Simulation summary

According to TM, Nb1 S4 Y1 in #88 has a formation energy from the elements of -1.34 eV per atom.
At the SCAN level, As4 Ga1 In6 P3 in #160 (remark: doubtful: it includes the strain energy of another functional's geometry) shows a formation energy from the elements of -0.32 eV per atom.
At the rMS-RPBEl level, Ti2ZnAl in P4/mmm shows a formation energy from the elements of -0.32 eV per atom.
According to AM05+SOC, Ga2 Ir1 in #225 has a formation energy from the elements of -0.35 eV per atom.
At the r2SCAN+rVV10 level, Au1 Pt3 in #47 shows a formation energy from the elements of 0.05 eV per atom.
According to HSE, Nb3 V4 in #139 has a formation energy from the elements of 0.06 eV per atom.
According to MS2, Cd4 Mg1 Se2 Te3 in #160 (remark: doubtful: it includes the strain energy of another functional's geometry) has a formation energy from the elements of -0.56 eV per atom.
At the HSE level, cubic perovskite BaNbO₃ shows a formation energy from the elements of -2.90 eV per atom.
At the GAM level, Al6 As4 Ga1 N3 in #160 shows a formation energy from the elements of 0.26 eV per atom.
According to rVV10, Cd2 Sn1 Te6 Zn3 in #156 has a formation energy from the elements of -0.32 eV per atom.
At the r²SCAN level, ordered ZnSe₀.₅S₀.₅ in #8 shows a formation energy from the elements of -0.91 eV per atom.
According to GGA-PBEsol, Sr2SeH2 in I4/mmm has a formation energy from the elements of -1.15 eV per atom.
At the HSE level, ZrTiCu2Si4 in P4mm shows a formation energy from the elements of -0.49 eV per atom.
At the r²SCAN level, C4 Si3 Ti1 in #160 shows a formation energy from the elements of -0.29 eV per atom.
According to vdW-DF3-opt2, Pt2 S4 Te2 Zr1 in #156 has a formation energy from the elements of -0.70 eV per atom.
According to GGA-PBEsol, Cu3 K1 Li2 P2 in #166 has a formation energy from the elements of -0.37 eV per atom.
At the PET-MAD-S 1.6 (machine-learned potential) level, Ca1 Ga1 Hf1 in #129 shows a formation energy from the elements of -0.36 eV per atom.
According to rMS-RPBEl, Mg2Ge3 in Pnnm has a formation energy from the elements of 0.05 eV per atom.
According to HSE, Ag1 Mg2 Sc1 in #216 has a formation energy from the elements of -0.15 eV per atom.
At the MS1 level, Au1 In1 Pt2 in #123 shows a formation energy from the elements of -0.33 eV per atom.
At the HSE level, Ga7 Pd1 in #225 shows a formation energy from the elements of -0.09 eV per atom.
According to r²SCAN, HgSnAsSb in R3m has a formation energy from the elements of 0.00 eV per atom.
According to r2SCAN+D3(BJ), Br4 Cs1 Cu2 Li1 in #23 (remark: doubtful: it includes the strain energy of another functional's geometry) has a formation energy from the elements of -1.22 eV per atom.
According to BEEF-vdW, Li1 Se8 in #12 has a formation energy from the elements of -0.08 eV per atom.
According to GGA-PBEsol, La1 Ni1 O4 in #2 has a formation energy from the elements of -1.73 eV per atom.
According to HSE, Ag1 Mo1 Ni2 in #139 has a formation energy from the elements of 0.45 eV per atom.
According to PET-OMAD-S (machine-learned potential), Al1 N3 Sc2 in #11 has a formation energy from the elements of -1.79 eV per atom.
According to OFR2, AgLaSn in P63/mmc has a formation energy from the elements of -0.69 eV per atom.
According to GGA-PBEsol, P1 Ru2 Si1 Y1 in #107 has a formation energy from the elements of -1.08 eV per atom.
According to HSE, Al1 Co1 Pt1 Ti1 in #216 (remark: not the ground state) has a formation energy from the elements of -1.07 eV per atom.
According to LDA, Ag3 Au1 In1 La1 in #160 (remark: doubtful: it includes the strain energy of another functional's geometry) has a formation energy from the elements of -0.34 eV per atom.
At the r2SCAN+rVV10 level, Hf1 Ir2 Mg1 in #225 shows a formation energy from the elements of -0.88 eV per atom.